Calculated properties

crystal, space group, functional, J_d (clean limit) [MA/cm²]
IrGe, "Pnma, no. 62", "derived from Eliashberg theory (on r²SCAN's linear response, with PBEsol's spin-orbit correction)", 39